Calculated properties

Cd3 S1 Se1 Te1 in P3m1, No. 156
functional: revPBE+D3
formation energy from the elements: -0.53 eV/atom

Cd1 Pt1 Se2 in P3̄m1, No. 164
functional: SevenNet-0 (machine-learned potential)
formation energy from the elements: -0.20 eV/atom

As1 Cl2 P1 Sn2, free-standing 2D crystal
functional: PBEsol+D3(BJ)
remark: doubtful: it includes the strain energy of another functional's geometry
formation energy from the elements: -0.27 eV/atom

Al1 C2 Ga1 Mo4 in P6̄m2, No. 187
functional: MACE-MPA-0 (machine-learned potential)
formation energy from the elements: -0.18 eV/atom

La1 Na1 O6 Ti2 in P4/mmm, No. 123
functional: WC
remark: doubtful: it includes the strain energy of another functional's geometry
formation energy from the elements: -3.13 eV/atom

Ba2AlTaO6 in P4/mmm
functional: SCAN
remark: doubtful: it includes the strain energy of another functional's geometry
formation energy from the elements: -3.31 eV/atom

Cr2 Hf1 N7 Ti4 in R3m, No. 160
functional: MACE-MPA-0 (machine-learned potential)
formation energy from the elements: -1.37 eV/atom

Mo1 N2 Ta1 in P3̄m1, No. 164
functional: DFT-PBEsol
formation energy from the elements: -0.89 eV/atom

C1 Hf1 N1 V1 in R3m, No. 160
functional: WC
remark: doubtful: it includes the strain energy of another functional's geometry
formation energy from the elements: -1.12 eV/atom

N6 Nb1 Ta3 Ti2 in P6̄m2, No. 187
functional: DFT-r2SCAN
formation energy from the elements: -1.46 eV/atom

Bi1 Ga2 N3 in Imm2, No. 44
functional: DFT-PBEsol
formation energy from the elements: -0.01 eV/atom

Al7 Mo1 Rh3 W1 in P312, No. 149
functional: DFT (LDA)
remark: doubtful: it includes the strain energy of another functional's geometry
formation energy from the elements: -0.35 eV/atom

Ga2 Se1 Te1 in P6̄m2, No. 187
functional: rVV10
formation energy from the elements: -0.42 eV/atom

YNi2B2Ge in I4/mmm
functional: PET-OMat-S (machine-learned potential)
formation energy from the elements: -0.15 eV/atom

O3 Si1 Zn1 in R3m, No. 160
functional: MACE-MPA-0+D3(BJ) (machine-learned potential)
formation energy from the elements: -1.85 eV/atom
lab value: O3 Si1 Zn1 (phase not stated): formation enthalpy -1260 kJ/mol, or -2.612 eV/atom (298 K)

Se4 Ti1 W1 in P6̄m2, No. 187
functional: DFT (LDA)
remark: doubtful: it includes the strain energy of another functional's geometry
formation energy from the elements: -0.79 eV/atom